Simulation summary

r2SCAN with HSE06 band edges gives BAs (001) contacted by VSi2 (remark: this method failed a lab check: a barrier's change between two contacts on one III–V crystal; this method failed a lab check: a barrier's change between two nitrides or other such compounds on Si or Ge) an electron barrier of 1.28 eV and a hole barrier of 0.485 eV. r2SCAN+rVV10 with HSE06 band edges predicts that 3C-Ag (100)/trigonal CaSb2O6 (10-12) (remark: this method failed a lab check: a barrier's change between two metals on one substrate) has an electron barrier of 1.28 eV and a hole barrier of 3.52 eV.